Within r²SCAN, orthorhombic FePtNi6 intermetallic [Cmcm] is found to have an electronic DOS in a window of about ±0.4 eV centered on the Fermi energy of 0.871 states/eV per atom, a spin polarisation in the vicinity of the Fermi level of -64.55 % and a highest spin magnetic moment among all atomic sites of 3.168 Bohr magnetons.
Ta5NbC6 [P-6] (on the lattice of Ta5NbN6) was studied in GGA-PBE, where its electronic DOS in a window of about ±0.4 eV centered on the Fermi energy equals 0.560 states/eV per atom.
Within r²SCAN, monoclinic Al8C3Sn3 [C2/m] (at 7.5 GPa) is found to have an electronic DOS in a window of about ±0.4 eV centered on the Fermi energy of 0.229 states/eV per atom.
cubic GeMn2O4 [Fd-3m] was studied in AM05 (remark: not the ground state; doubtful), where its electronic DOS in a window of about ±0.4 eV centered on the Fermi energy equals 0.207 states/eV per atom and its spin polarisation in the vicinity of the Fermi level equals 54.85 %.
PbSi7C4Ge4 [P3m1] was studied in GGA-PBEsol, where its electronic DOS in a window of about ±0.4 eV centered on the Fermi energy equals 0.272 states/eV per atom.
trigonal W3PtS2Se6 [P3m1] was studied in LDA, where its electronic DOS in a window of about ±0.4 eV centered on the Fermi energy equals 0.234 states/eV per atom.
orthorhombic hafnium zirconium niobium oxide Hf2ZrNbO8 [Pmm2] (biaxially strained by -2.4% in the (010) plane) was studied in GGA-PBE (remark: doubtful), where its electronic DOS in a window of about ±0.4 eV centered on the Fermi energy equals 0.259 states/eV per atom.
Chevrel-phase Mo6TlS8 was studied in GFN1-xTB (tight binding), where its electronic DOS in a window of about ±0.4 eV centered on the Fermi energy equals 0.818 states/eV per atom.